First-principles data

crystal	case	theory	remark	result
ring opening of adsorbed cyclo[CCCH(O)CHCH] to CCHCHCH(C)O* on Ru(10-11)	-	RPBE//rev-vdW-DF2	not checked against measurements	reaction energy (each species adsorbed separately) -0.78 eV
Mo (110), bare	reaction nPrCOOH → C4H7O* + O* + H* (in which further bonds part too; nPrCOOH = butanoic acid), 1.12 nm² supercell	r2SCAN+rVV10	not checked against measurements; other bonds change too	reaction energy (from the separated reactants to the adsorbed products) -4.62 eV